MoI4* + SiI3* → MoI3* + SiI4* on Mo5Si3(110) (Si termination) by optB88-vdW//rev-vdW-DF2 (remark: this method puts whole depositions too far uphill) → ΔEr (each adsorbed species calculated separately) -1.68 eV
sinoite (Si2N2O), complex of an O antisite on the N site and F incorporated on the O sublattice, charge +1, spin 1/2, about C1 symmetry, nucleus: F with 1 Si at 1.66 Å, part of the defect, 2.15 Å from the atom with the most spin by DD-PBE0 on HSE06 geometries (remark: this charge is never the stable one) → a_iso(¹⁹F) 984 MHz, axial component b of the fluorine-19 hyperfine interaction (A∥ = a_iso + 2b) 141 MHz, ∫(ρ↑ − ρ↓) dV over the atom's Voronoi cell 0.122 electrons
ordered Hf0.5Zr0.5O2 (Pc, monoclinic), complex of a vacant O site and Y incorporated on the Zr sublattice, polar orthorhombic phase, Hf and Zr in alternate (001) planes, charge +2, spin 1/2, on the O site with 1 Hf and 2 Zr at a mean 2.11 Å, about C1 symmetry, nucleus: Y with 7 O at 2.18 to 2.79 Å, part of the defect, 2.35 Å from the atom with the most spin by DD-PBE0 on HSE06 geometries → ∫(ρ↑ − ρ↓) dV over the atom's Voronoi cell -0.001 electrons
lithium interstitial in amorphous HfSiO4, q = +1, cell-to-cell mean by r2SCAN (remark: a learned potential made the glass) → Bader charge on the lithium (Li) atom at the migration transition state 0.91 e, net spin moment at the migration saddle point 0.0 μ_B, dNN(Li) at the migration transition state 1.91 Å, E_strain of the glass (transition state of migration) 0.69 eV
amorphous ternary oxide containing gallium and zinc in a mole ratio of 1 to 2, O atom (bonded to 2 Ga and 2 Zn; 3.94 Å from the defect) at interstitial H (charge +1; as a hydroxyl; nearest metals Ga at 2.3 Å, Zn at 2.4 Å, Ga at 2.4 Å, Ga at 2.6 Å and Zn at 2.7 Å) by r2SCAN (remark: not checked against measurements; a learned potential made the glass; without the cell's charged background, about 0.2 eV higher per unit of positive charge; with the core hole its sign may differ) → O 1s binding energy shift without final-state effects, relative to the O average in the defect-free film -0.26 eV, initial-state contribution to the O 1s binding energy shift, referenced to the same atom with no defect present 0.01 eV
α-quartz SiO2(0001) surface with 9.7 geminal silanols/nm², band of the Si-O stretch of O bonded to Hf and Si (mixed with the Hf-O stretch of O bonded to Hf and Si; one mode per cell) at the reacting site after the step O-H* + HfCl4 → O-HfCl3* + HCl, 1.4 nm² supercell by PBEsol (remark: such values missed their lab check in r2SCAN+rVV10; the product may have lower forms) → harmonic wavenumber 1025 cm^-1
pristine AlN(10-10), W atom (in C10H24N3W; bonded to 3 N, and to 3 N and Al of the surface) of reacted W(NtBu)2(NMe2)2 (split into C10H24N3W (on Al and N) and C2H6N (on Al)), adsorbate coverage of 0.59 per nm² by r2SCAN on r2SCAN+rVV10 geometries (remark: other products may be lower; less sure, as electrons probably drifted into a level that the hole pulls down) → Bader charge of W with the core hole (hole charge included) 2.11 e, ΔN_Bader of the adsorbate (core-hole state minus ground state, overestimates charge transfer) 0.51
wurtzite GaN (P6_3mc, hexagonal), complex of a vacant N site and S incorporated on the N sublattice, charge +1, spin 1/2, about C1 symmetry, nucleus: Ga with 3 N at 1.93 to 1.95 Å, with the most spin by DD-PBE0 on HSE06 geometries → e²qQ/h for ⁶⁹Ga 38.5 MHz, ∫(ρ↑ − ρ↓) dV over the atom's Voronoi cell 0.163 electrons